First-principles data

With r²SCAN, we obtain for an O atom (bonded to 1 Ga and 2 Zn; 2.36 Å from the defect) at interstitial H (charge -1; as a hydroxyl; nearest metals Zn at 2.4 Å, Zn at 2.4 Å, Zn at 2.6 Å, Zn at 2.7 Å and Zn at 3.2 Å) in a-GaZnO (Ga:Zn = 1:1) (remark: such values missed their lab check; a learned potential made the glass; metals trap two of the electrons; includes a lasting rearrangement of the glass) a quadrupole coupling C_Q of ¹⁷O of 4.57 MHz and a field-gradient asymmetry η of 0.64.
Calculations on a Sn dopant on a Ge site (SnGe) in triclinic Ge4SeS3 in P-1 (ordered alloy, site 2i (3 × S, avg. 2.44 Å), optimal growth for this defect, Δμ(Sn) = -0.47 eV, Δμ(Ge) = 0 eV vs. pure elements) with r²SCAN+rVV10 with HSE06 band edges (remark: not checked against measurements) yield a formation energy with Fermi level at valence band top (charge 0) of -0.01 eV and a formation energy with Fermi level in mid gap of -0.01 eV.
Calculations on polar orthorhombic (Pca21) ZrO2 with Ti on 12.5% of the cation sites ((001) film at 0% biaxial strain, one quasi-random Zr28Ti4O64 cell, uniform polarization reversal through the tetragonal structure) with r²SCAN+rVV10 yield a volume per cation site (at the transition state) of 33.47 Å³ and a calculated band gap (at the transition state) of 3.48 eV.
With r²SCAN ΔSCF on HSE06 geometries, we obtain for an O atom (bonded to 1 Al at 1.75 Å and 2 Hf at 2.10 to 2.13 Å; at the interface) in a stack of HfO2 (orthorhombic, (100) orientation) on Al2O3 (amorphous) (remark: atoms' shifts narrowly missed their lab check; one small model of the interface) a core-level O 1s binding-energy shift (relative to the mean line inside the atom's own layer) of -0.86 eV.
Calculations on a H–In defect pair (H_i–In_Ga) in gallium mononitride (charge -1, atom: N with 3 Ga at 1.89 to 1.95 Å and 1 In at 2.14 Å, 2.1 Å from the defect) with r²SCAN yield a Bader charge of N (ground state) of -1.61 e and a change in the Bader charge of N (from the perfect crystal) of 0.00 e.
Calculations on the reaction HI* → H* + I* on Mo(110) precovered with 1.1 PhMe per nm² (cell cross-section 1.75 nm^2) with harmonic transition-state theory on r²SCAN+rVV10//rev-vdW-DF2 (remark: the same calculation in rev-vdW-DF2 missed its lab check on clean surfaces' barriers) yield a log10 of the forward rate constant in s⁻¹ (200 °C) of 12.8, a log10 of the forward rate constant in s⁻¹ (300 °C) of 12.9, a log10 of the forward rate constant in s⁻¹ (400 °C) of 12.9 and a log10 of the backward rate constant in s⁻¹ (300 °C, per site at unit coverages) of -10.9.
With rev-vdW-DF2, we obtain for the reaction Ru(cod)(CO)3* + O* → Ru(CO)3* + cyclo[CH(O)CH2CH2CHCHCH2CH2CH]* on Ru(0001) precovered with 7.5 O per nm² (1.59 nm² cell, cod: 1,5-cyclooctadiene) (remark: this method missed its lab check on clean surfaces' barriers; the barrier may be far too high, as the path may not begin at the reactant's lowest pose; the path's real top is probably higher; only an estimate, as no saddle converged; the clean surface's cell may differ in width; the clean surface's value is doubtful) an energy of the transition state less that on the clean surface, both relative to the gas of 1.84 eV.
With transition-state theory with Eckart tunneling on ωB97M-V//ωB97X-D3(BJ), we obtain for the gas-phase reaction between MoOCl3 and N2H4 yielding the addition product Mo(NH2NH)(OH)Cl3 (remark: not checked against measurements; may be far slower at low pressure; the pair may be trapped as a complex) a log10 of the rate constant in cm³ molecule⁻¹ s⁻¹ (100 °C, high-pressure limit) of -21.9, a log10 of the rate constant in cm³ molecule⁻¹ s⁻¹ (200 °C, high-pressure limit) of -20.7, a log10 of the rate constant in cm³ molecule⁻¹ s⁻¹ (300 °C, high-pressure limit) of -19.8 and a log10 of the rate constant in cm³ molecule⁻¹ s⁻¹ (400 °C, high-pressure limit) of -19.2.